chalcopyrite CuInSe2 (I-42d) by DFT (r2SCAN) => avg. Bader charge (Cu) 0.42 e, avg. Bader charge (In) 1.10 e, avg. Bader charge (Se) -0.76 e
La4NiTe3 (Cmmm) by r2SCAN+rVV10 => avg. Bader charge (La) 1.45 e, avg. Bader charge (Ni) -1.72 e, avg. Bader charge (Te) -1.36 e
VCoNiPt (Pmmm) by DFT (r2SCAN) => avg. Bader charge (V) 1.22 e, avg. Bader charge (Co) 0.03 e, avg. Bader charge (Ni) -0.14 e, avg. Bader charge (Pt) -1.10 e
LaPt<sub>2</sub>Si<sub>3</sub> (#139) by DFT (r2SCAN) => avg. Bader charge (La) 1.60 e, avg. Bader charge (Pt) -1.56 e, avg. Bader charge (Si) 0.51 e
Mg<sub>2</sub>PtGa (#194) by DFT (r2SCAN) => avg. Bader charge (Mg) 1.54 e, avg. Bader charge (Pt) -3.08 e, avg. Bader charge (Ga) 0.00 e
SrGe<sub>2</sub>O<sub>5</sub> (#15) by DFT (r2SCAN) => avg. Bader charge (Sr) 1.65 e, avg. Bader charge (Ge) 2.51 e, avg. Bader charge (O) -1.33 e
Mg<sub>2</sub>Au<sub>2</sub>SbAs (#6) by DFT (r2SCAN) => avg. Bader charge (Mg) 1.65 e, avg. Bader charge (Au) -1.29 e, avg. Bader charge (Sb) -0.21 e, avg. Bader charge (As) -0.50 e
La<sub>3</sub>Ru<sub>2</sub>Ga<sub>3</sub> (#12) by DFT (r2SCAN) => avg. Bader charge (La) 1.25 e, avg. Bader charge (Ru) -1.02 e, avg. Bader charge (Ga) -0.58 e
Zr2TcIr (Fm-3m) by DFT (r2SCAN) => avg. Bader charge (Zr) 1.60 e, avg. Bader charge (Tc) -1.07 e, avg. Bader charge (Ir) -2.13 e
Pd<sub>3</sub>AuB (#221) by DFT (r2SCAN) => avg. Bader charge (Pd) 0.01 e, avg. Bader charge (Au) -0.18 e, avg. Bader charge (B) 0.15 e
Ag<sub>2</sub>PO<sub>4</sub> (#139) by DFT (r2SCAN) => avg. Bader charge (Ag) 0.88 e, avg. Bader charge (P) 3.86 e, avg. Bader charge (O) -1.40 e
La<sub>2</sub>RhGa<sub>4</sub>Sn<sub>2</sub> (#139) by DFT (r2SCAN) => avg. Bader charge (La) 1.35 e, avg. Bader charge (Rh) -0.79 e, avg. Bader charge (Ga) -0.27 e, avg. Bader charge (Sn) -0.42 e
Zr<sub>6</sub>Fe<sub>2</sub>Cu (#71) by DFT (r2SCAN) => avg. Bader charge (Zr) 0.89 e, avg. Bader charge (Fe) -1.89 e, avg. Bader charge (Cu) -1.58 e
AuTeBr (#14) by r2SCAN+rVV10 => avg. Bader charge (Au) -0.03 e, avg. Bader charge (Te) 0.44 e, avg. Bader charge (Br) -0.41 e
HfZr<sub>2</sub>Pt<sub>9</sub> (#123) by DFT (r2SCAN) => avg. Bader charge (Hf) 2.01 e, avg. Bader charge (Zr) 1.97 e, avg. Bader charge (Pt) -0.66 e
C<sub>6</sub>H<sub>5</sub>Cl<sub>3</sub>Se (#2) by r2SCAN+rVV10 => avg. Bader charge (C) -0.05 e, avg. Bader charge (H) 0.08 e, avg. Bader charge (Se) 1.11 e, avg. Bader charge (Cl) -0.40 e